We ran r²SCAN on S segregated at the fcc Ir Σ5 (210)[001] symmetric tilt GB (solute in place of Ir, solute density per area 1.21 nm⁻²) and found that its shortest S-Ir distance is 2.21 Å, its Bader charge of the S solute is -0.23 e and its expansion normal to the boundary, relative to the clean one is -0.02 Å.